Computed values

r2SCAN+rVV10 predicts that perovskite-structured PbTiO₃ ((001) film at +2% biaxial strain, space group Amm2, pseudocubic axes a ≤ b) (remark: not checked against measurements; the cell is polar, so this may be a frozen ferroelectric's response) has an ionic polarization from formal charges of 53.7 μC/cm². DFT-LDA gives an anatase cell of 8 TiO₂ units with scandium replacing 1 of the titanium atoms and 1 Li in the interstices (lowest arrangement found, stress-free, space group Cmm2, the ideal anatase cell's axes a ≤ b) (remark: not checked against measurements; functionals give different space groups; the cell is polar, so this may be a frozen ferroelectric's response; includes local shifts around the defects) an ionic polarization from formal charges of 2.4 μC/cm². r2SCAN+rVV10 predicts that Al-substituted rutile TiO₂ (16-f.u. supercell, 2 Al_Ti, 1 oxygen vacancy) (lowest arrangement found, (001) film at -2% biaxial strain, space group Fmm2, the ideal rutile cell's axes a ≤ b) (remark: not checked against measurements; the rutile cell can't hold a distortion that may lower it; functionals disagree on whether it's polar; the cell is polar, so this may be a frozen ferroelectric's response; undoped rutile TiO2 comes out much too soft; includes local shifts around the defects) has an ionic polarization from formal charges of 7.4 μC/cm². GGA-PBEsol gives TiO₂ in the rutile structure with Al on 1 of the Ti sites and Cl on 1 of the O sites in 8 formula units (lowest arrangement found, stress-free, space group Cm, the ideal rutile cell's axes a ≤ b) (remark: not checked against measurements; the cell is polar, so this may be a frozen ferroelectric's response; undoped rutile TiO2 comes out much too soft; includes local shifts around the defects) an ionic polarization from formal charges of 25.5 μC/cm².